DFT results

| formula | space group | method | formation energy [eV/atom] |
|---|---|---|---|
| Na₆ZnF₁₂ | R-3, #148 | r²SCAN | -2.27 |
| Pb₂Br₃F | C2/m, #12 | r2SCAN+rVV10 | -1.39 |
| ZrTi4Co5 | P4/mmm | r²SCAN | -0.37 |
| KNaCeCl₆ | P-31c, #163 | r2SCAN+rVV10 | -2.27 |
| La₅InS₄ | I4/m, #87 | r2SCAN+rVV10 | -2.03 |
| Cs2TlInF6 | Fm-3m | r²SCAN | -2.77 |
| Sc₂MoC₂ | C2/c, #15 | r²SCAN | -0.57 |
| BaMgAg2Zn | Imm2 | r²SCAN | -0.18 |
| LaTiSb₂ | P4/nmm, #129 | r2SCAN+rVV10 | -0.97 |
| Ba₆P₃N | R-3, #148 | r2SCAN+rVV10 | -1.06 |
| NpRh₂Ge₂ | I4/mmm, #139 | r²SCAN | -0.83 |
| YTiGe₄ | Amm2, #38 | r²SCAN | -0.52 |
| Ca₈As₅I | I-4, #82 | r2SCAN+rVV10 | -1.46 |
| RuPd | P4/nmm | r²SCAN | 0.08 |
| TmYAg₂Se₄ | Cmm2, #35 | r²SCAN | -1.43 |
| RhCuB | Fdd2 | r²SCAN | -0.24 |